compound  symmetry  case  functional  remark  Einstein wavenumber ν̃_E in the stiffest direction with the remaining atoms held fixed [1/cm]
4H-SiC  P63mc  complex of P replacing C and F replacing C (P_C–F_C), 4H polytype, charge 0, C1 symmetry, atom: the defect's F, with 1 Si as neighbours  HSE06 at r2SCAN's lattice  the structure may be metastable in r2SCAN  723